r²SCAN predicts that Cu$_6$MgGe in Cmmm, orthorhombic (Cmmm-ordered) has a formation enthalpy of 0.00 eV atom⁻¹.